Compound	Case	Functional	Effective number of nearest neighbors of Mg	Mean interatomic distance from Mg to its bonded neighbors [angstrom]	Effective number of nearest neighbors of Al	Mean interatomic distance from Al to its bonded neighbors [angstrom]	Effective number of nearest neighbors of Zr	Mean interatomic distance from Zr to its bonded neighbors [angstrom]
wurtzite AlN co-doped with 12.5% Mg and 12.5% Zr on the cation sublattice, with the dopants filling adjacent basal planes one after another	no applied stress or strain, modeled with an Al₃₆Mg₆Zr₆N₄₈ cell	r2SCAN+rVV10	3.9	2.015	4.0	1.911	3.8	2.023